When a surface Hf atom (bonded to 6 O, and to O of the adsorbate; 3.0 Å below the adsorbate-free surface's top heavy atom) beside the adsorbed product of the step O-H* + Ti(OiPr)4 → O-Ti(OiPr)3* + iPrOH on a-HfO2 (6.7 OH/nm²) (coverage 0.84 per nm²) is calculated with r²SCAN ΔSCF on r²SCAN+rVV10 geometries (remark: its lab check passed, but had no case like this; one small patch, and a learned potential made the glass; its calibration, in a metal, may not carry over; the product may have lower forms; less sure for a transition metal in a compound), the Hf 4f7/2 BE (vs. E_vac of the adsorbate-free surface, one-point calibration to experiment) is 20.99 eV.